DFT-r2SCAN predicts that an O atom (bonded to 2 Ga and 1 Zn; 2.73 Å from the defect) at interstitial H (charge -1; as a hydroxyl; nearest metals Zn at 2.4 Å, Zn at 2.4 Å, Zn at 2.5 Å, Ga at 2.6 Å and Zn at 2.8 Å) in amorphous gallium-zinc oxide (1:5 Ga:Zn) (remark: such values missed their lab check; a learned potential made the glass; metals trap two of the electrons, and in HSE06 such forms are almost never as stable as charge +1) has a ¹⁷O NMR quadrupolar coupling parameter C_Q of 5.24 MHz and a η (EFG) of 0.29.

HSE06 on r2SCAN geometries gives an O atom (bonded to 4 Zn; 3.54 Å from the defect) at an O vacancy holding one H (charge +1; as H on metal; the missing O was bonded to 1 In and 3 Zn; nearest metals Zn at 2.1 Å, Zn at 2.2 Å, Zn at 2.4 Å, In at 2.4 Å and Zn at 3.1 Å) in amorphous indium-zinc oxide (1:5 In:Zn) (remark: such values missed their lab check; a learned potential made the glass; the sign means little, as η is near 1) a ¹⁷O NMR quadrupolar coupling parameter C_Q of -2.06 MHz.

HSE06 on r2SCAN geometries predicts that an O atom (bonded to 4 Zn; 3.51 Å from the defect) at an O vacancy (charge +2; the missing O was bonded to 2 Ga and 1 Zn; nearest metals Zn at 2.8 Å, Ga at 2.9 Å, Ga at 3.0 Å, Zn at 3.0 Å and Ga at 3.3 Å) in amorphous gallium-zinc oxide (1:2 Ga:Zn) (remark: such values missed their lab check; a learned potential made the glass; includes a lasting rearrangement of the glass; the sign means little, as η is near 1) has a ¹⁷O NMR quadrupolar coupling parameter C_Q of -2.61 MHz.

HSE06 on r2SCAN geometries predicts that an O atom (bonded to 4 Zn at 1.95 to 2.06 Å) in amorphous indium-zinc oxide (1:2 In:Zn) (defect-free, quenched sample 4) (remark: such values missed their lab check; a learned potential made the glass) has a ¹⁷O NMR quadrupolar coupling parameter C_Q of 2.16 MHz.

HSE06 on r2SCAN geometries predicts that an O atom (bonded to 2 In and 1 Ga; 3.20 Å from the defect) at interstitial H (charge +1; as a hydroxyl; nearest metals In at 2.5 Å, In at 2.7 Å, In at 2.7 Å, In at 2.8 Å and In at 2.9 Å) in amorphous indium-gallium oxide (2:1 In:Ga) (remark: such values missed their lab check; a learned potential made the glass) has a ¹⁷O NMR quadrupolar coupling parameter C_Q of 4.64 MHz.

DFT-r2SCAN predicts that an O atom (bonded to 3 Ga; 3.29 Å from the defect) at an O vacancy holding one H (charge +1; as H on metal; the missing O was bonded to 1 In and 2 Ga; nearest metals Ga at 1.8 Å, In at 2.3 Å, Ga at 3.0 Å, Ga at 3.6 Å and Ga at 3.7 Å) in amorphous indium-gallium oxide (1:5 In:Ga) (remark: such values missed their lab check; a learned potential made the glass; includes a lasting rearrangement of the glass) has a ¹⁷O NMR quadrupolar coupling parameter C_Q of 5.68 MHz and a η (EFG) of 0.38.

HSE06 on r2SCAN geometries gives an O atom (bonded to 4 In; 3.70 Å from the defect) at an O vacancy holding two H (charge 0; as two H on metals; the missing O was bonded to 3 In and 1 Ga; nearest metals In at 2.1 Å, Ga at 2.2 Å, In at 2.3 Å, In at 2.4 Å and In at 3.3 Å) in amorphous indium-gallium oxide (3:1 In:Ga) (remark: such values missed their lab check; a learned potential made the glass) a ¹⁷O NMR quadrupolar coupling parameter C_Q of -1.67 MHz.

HSE06 on r2SCAN geometries predicts that an O atom (bonded to 3 In and 1 Zn at 1.97 to 2.39 Å) in amorphous phase of In-Ga-Zn-O with 3:2:1 cation stoichiometry (defect-free, quenched sample 8) (remark: such values missed their lab check; a learned potential made the glass; the sign means little, as η is near 1) has a ¹⁷O NMR quadrupolar coupling parameter C_Q of -2.10 MHz.

LAK on r2SCAN geometries gives an O atom (bonded to 4 In; 3.02 Å from the defect) at interstitial H (charge -1; as H on metal; nearest metals Zn at 1.6 Å, Zn at 1.7 Å, In at 2.9 Å, In at 3.3 Å and Zn at 3.6 Å) in amorphous indium-zinc oxide (2:1 In:Zn) (remark: such values missed their lab check; a learned potential made the glass; usually not the lowest form at this charge; includes a lasting rearrangement of the glass) a ¹⁷O NMR quadrupolar coupling parameter C_Q of -2.53 MHz.

HSE06 on r2SCAN geometries gives an O atom (bonded to 2 In and 1 Ga; 3.96 Å from the defect) at an O vacancy with one H 3.4 Å away (charge -1; as H on metal; the missing O was bonded to 3 In and 1 Ga; the metals nearest to the vacant site are In at 1.5 Å, In at 2.0 Å, Ga at 2.2 Å, In at 3.3 Å and Ga at 3.6 Å) in amorphous indium-gallium oxide (1:1 In:Ga) (remark: such values missed their lab check; a learned potential made the glass; metals trap two of the electrons, and in HSE06 such forms are almost never as stable as charge +1) a ¹⁷O NMR quadrupolar coupling parameter C_Q of 5.34 MHz.

HSE06 on r2SCAN geometries predicts that an O atom (bonded to 4 In; 3.40 Å from the defect) at interstitial H (charge +1; as a hydroxyl; nearest metals Ga at 2.7 Å, In at 2.7 Å, In at 2.8 Å, In at 2.9 Å and In at 3.0 Å) in amorphous phase of In-Ga-Zn-O with 4:1:1 cation stoichiometry (remark: such values missed their lab check; a learned potential made the glass; includes a lasting rearrangement of the glass) has a ¹⁷O NMR quadrupolar coupling parameter C_Q of 3.07 MHz.

LAK on r2SCAN geometries gives an O atom (of a hydroxyl; neighbours In at 2.17 Å (which has 5 O), Zn at 2.25 Å (5 O), In at 2.37 Å (5 O); H at 0.973 Å; 0.97 Å from the defect) at an O vacancy holding two H (charge +2; as one H on metal and a hydroxyl; the missing O was bonded to 1 In and 2 Zn; nearest metals Zn at 1.9 Å, Zn at 2.0 Å, In at 2.2 Å, Zn at 2.7 Å and Zn at 3.1 Å) in amorphous phase of In-Ga-Zn-O with 5:1:6 cation stoichiometry (remark: such values missed their lab check; a learned potential made the glass; the sign means little, as η is near 1) a ¹⁷O NMR quadrupolar coupling parameter C_Q of -6.46 MHz and a η (EFG) of 0.81.

LAK on r2SCAN geometries gives an O atom (bonded to 3 Ga; 3.97 Å from the defect) at an O vacancy holding two H (charge +2; as one H on metal and a hydroxyl; the missing O was bonded to 2 Ga; nearest metals Ga at 1.8 Å, Ga at 2.0 Å, Ga at 2.7 Å, In at 3.3 Å and In at 3.5 Å) in amorphous indium-gallium oxide (1:2 In:Ga) (remark: such values missed their lab check; a learned potential made the glass) a ¹⁷O NMR quadrupolar coupling parameter C_Q of 5.54 MHz.

HSE06 on r2SCAN geometries gives an O atom (bonded to 3 In and 1 Zn at 2.04 to 2.45 Å) in amorphous In-Zn oxide (In:Zn = 5:1) (defect-free, quenched sample 4) (remark: such values missed their lab check; a learned potential made the glass) a ¹⁷O NMR quadrupolar coupling parameter C_Q of 4.62 MHz.

LAK on r2SCAN geometries predicts that an O atom (bonded to 2 In, 1 Ga and 1 Zn; 2.69 Å from the defect) at an O vacancy holding one H (charge -1; as H on metal; the missing O was bonded to 1 In, 1 Ga and 1 Zn; nearest metals In at 1.8 Å, Zn at 2.1 Å, Ga at 2.3 Å, In at 3.2 Å and In at 3.3 Å) in amorphous phase of In-Ga-Zn-O with 2:3:1 cation stoichiometry (remark: such values missed their lab check; a learned potential made the glass; it may ionize in a larger cell; metals trap two of the electrons, and in HSE06 such forms are almost never as stable as charge +1; includes a lasting rearrangement of the glass) has a ¹⁷O NMR quadrupolar coupling parameter C_Q of -2.42 MHz.

HSE06 on r2SCAN geometries predicts that an O atom (bonded to 2 Ga and 1 Zn; 3.34 Å from the defect) at an O vacancy with one H 2.3 Å away (charge -1; as H on metal; the missing O was bonded to 2 In and 2 Zn; the metals nearest to the vacant site are Zn at 1.6 Å, In at 1.8 Å, Zn at 1.9 Å, In at 2.3 Å and Ga at 3.4 Å) in amorphous InGaZnO4 (cooled at 270 K/ps) (remark: such values missed their lab check; a learned potential made the glass; it may ionize in a larger cell; metals trap two of the electrons, and in HSE06 such forms are almost never as stable as charge +1) has a ¹⁷O NMR quadrupolar coupling parameter C_Q of 5.71 MHz.